First-principles data

[r²SCAN+rVV10] SiO₂(101) (α-cristobalite) with 4.9 F nm⁻², reaction Si* + F* + SiH4(g) → SiH* + SiH3F(g) at a top Si atom (originally bonded to 3 O and 1 F), 1.63 nm² cell (remark: not checked against measurements): reaction energy of ligand uptake = 0.30 eV
[ωB97M-V//r²SCAN+rVV10] AlF₃/α-AlF₃(011̄2) with one AlF₃ unit added, reaction AlH* + F* + SiH4(g) → AlH2* + SiH3F(g) at the added Al atom (originally bonded to 5 F), 1.92 nm² cell (remark: not checked against measurements; a state may be metastable): reaction energy of ligand uptake = 1.14 eV
[HSE06-D3(BJ)//r²SCAN+rVV10] a-Al₂O₃ with an areal fluorine density of 7.2×10¹⁴ cm⁻², reaction Al(NMe2)* + F* + HNMe2(g) → Al(NMe2)2* + HF(g) at a top Al atom (originally bonded to 2 O and 2 F), 1.11 nm² cell (remark: not checked against measurements; a state may be metastable; one patch of a glass that a learned potential made; the surface is metastable, as it has a lower form): reaction energy of ligand uptake = 1.14 eV
[HSE06-D3(BJ)//r²SCAN+rVV10] clean Y₂O₃(111) slab with the bixbyite structure, reaction YCl3* + NH3(g) → YCl3(NH3)* at a top Y atom (originally bonded to 5 O), 1.94 nm² cell (remark: not checked against measurements; a state may be metastable): reaction energy of ligand uptake = 0.10 eV
[RPBE//r²SCAN+rVV10] fluorinated rutile SnO2(110), with 9.3 F per nm², reaction Sn(acac)* + F* + Hacac(g) → Sn(acac)2* + HF(g) at a top Sn atom (originally bonded to 5 O and 1 F), 1.29 nm² cell (remark: not checked against measurements; a state may be metastable; sensitive to the slab's thickness): reaction energy of ligand uptake = 2.26 eV
[rev-vdW-DF2//r²SCAN+rVV10] pristine Cr₂O₃(011̄2) surface, reaction Cr(hfac)2* + Hhfac(g) → Cr(hfac)3* + H* (on O) at a top Cr atom (originally bonded to 5 O), 1.32 nm² cell (remark: not checked against measurements; a state may be metastable; crowded by its periodic images): reaction energy of ligand uptake = -1.39 eV
[RPBE//r²SCAN+rVV10] 5-coordinated surface site of ScF₃ (100), reaction ScBr2* + F* + HBr(g) → ScBr3* + HF(g) at a top Sc atom (originally bonded to 5 F), 1.62 nm² cell (remark: not checked against measurements; a state may be metastable): reaction energy of ligand uptake = 1.12 eV
[rev-vdW-DF2//r²SCAN+rVV10] m-ZrO₂(1̄11) fluorinated to 18.0 F per nm², reaction Zr(C2H5)* + F* + Zn(C2H5)2(g) → Zr(C2H5)2* + ZnF(C2H5)(g) at a top Zr atom (originally bonded to already come out onto the surface, 6.4 Å from its site, and has 6 F), in a rebuilt form of the surface, 1.33 nm² cell (remark: not checked against measurements; includes a rearrangement of the surface; the surface has many rebuilt forms, and lower ones may exist; the surface is metastable, as it has a lower form): reaction energy of ligand uptake = 1.09 eV
[ωB97M-V//r²SCAN+rVV10] bare β-Ga2O3(010), reaction Ga* + CH3OH(g) → Ga(OCH3)* + H* (on O) at a top Ga atom (originally bonded to 3 O), 1.37 nm² cell (remark: not checked against measurements; the surface is metastable, as it has a lower form): reaction energy of ligand uptake = -2.86 eV
[HSE06-D3(BJ)//r²SCAN+rVV10] fluorinated (111) surface of cubic bixbyite In₂O₃, 3.4 F atoms/nm², reaction In(CH3)2* + F* + Al(CH3)3(g) → In(CH3)3* + AlF(CH3)2(g) at a top In atom (originally bonded to 3 O and 3 F), 1.78 nm² cell (remark: not checked against measurements; a state may be metastable): reaction energy of ligand uptake = 0.14 eV
[RPBE//r²SCAN+rVV10] CaF₂(111) surface, reaction Ca(CH3)* + F* + CH4(g) → Ca(CH3)2* + HF(g) at a top Ca atom (originally bonded to 7 F), 1.52 nm² cell (remark: not checked against measurements): reaction energy of ligand uptake = 3.25 eV
[RPBE//r²SCAN+rVV10] chlorinated monoclinic HfO2(-111), with 9.2 Cl per nm², reaction Hf* + Cl* + HBr(g) → HfBr* + HCl(g) at a top Hf atom (originally bonded to 4 O and 3 Cl), 1.31 nm² cell (remark: not checked against measurements; includes the strain of a crowded layer; may include a rearrangement of the surface): reaction energy of ligand uptake = -1.79 eV